Computed values

GAM predicts that vanadium digermanide (VGe2) (space group P6222) (biaxially strained by +3.6% in the (11-20) plane) has a near-Fermi-level density of states (DOS, window half-width ≈ 0.2 eV) of 0.747 states/eV per atom, a strain energy of 41.29 meV atom⁻¹ and an average in-plane stress (tensile positive) of 12.54 GPa.
LDA gives InPbSb (space group P63mc) (biaxially strained by +3% in the (0001) plane) (remark: doubtful) a near-Fermi-level density of states (DOS, window half-width ≈ 0.2 eV) of 0.452 states/eV per atom.